Crystal  Symmetry  System  Functional  Result
monoclinic hafnia  #14  Ti_Hf–Ba_Hf pair  DFT (r2SCAN)  lowest obtained energy ΔE_min at 4.54 Å defect spacing and charge -2, measured from the closest-pair configuration 0.75 eV
monoclinic zirconium dioxide  #14  La_Zr–Ge_Zr pair  DFT (r2SCAN)  lowest obtained energy ΔE_min at 4.56 Å defect spacing and charge -1, measured from the closest-pair configuration 0.65 eV
wurtzite gallium(III) nitride  -  Sn_Ga–Al_Ga pair  DFT (r2SCAN)  lowest obtained energy ΔE_min at 4.5 Å defect spacing and charge +1, measured from the closest-pair configuration 0.00 eV
4H-silicon carbide  #186  S_C–Be_Si pair  DFT (r2SCAN)  lowest obtained energy ΔE_min at 3.61 Å defect spacing and charge 0, measured from the closest-pair configuration 1.65 eV